DFT results

HSE06 gives N-decorated O vacancy near the interface of amorphous SiO₂ on amorphous InGaZnO₄ (interface model 2) (a-InGaZnO₄ side of interface 1, d = 3.2 Å) (remark: one site in one model; a metastable level; this method missed its lab check) a transition level above valence band of amorphous InGaZnO4 (+1/0) of 1.50 eV and a transition level above valence band of amorphous InGaZnO4 (0/-1) of 0.97 eV. HISS predicts that N replacing O near the interface of an amorphous Al₂O₃ layer on amorphous InGaZnO₄ (a-InGaZnO₄ side of interface 1, d = 0.2 Å) (remark: one site in one model; a metastable level in HSE06; the glass itself may hold the carrier; the same calculation in HSE06 missed its lab check) has a transition level above valence band of amorphous InGaZnO4 (0/-1) of 2.90 eV. HSE06 gives hydrogen interstitial close to the amorphous HfO₂/amorphous InGaZnO₄ interface (on the a-InGaZnO₄ side, 1.0 Å from interface 2, bonds: 1 O at charge +1, 1 Hf and 1 In at charge -1) (remark: one site in one model; one charge is only metastable; includes a wider rearrangement of the stack; this method missed its lab check) a transition level above valence band of amorphous InGaZnO4 (+1/-1) of 3.97 eV, a transition level below conduction band of amorphous InGaZnO4 (+1/-1) of -1.35 eV, a transition level above valence band of amorphous HfO2 (+1/-1) of 3.44 eV and a transition level below conduction band of amorphous HfO2 (+1/-1) of 2.12 eV.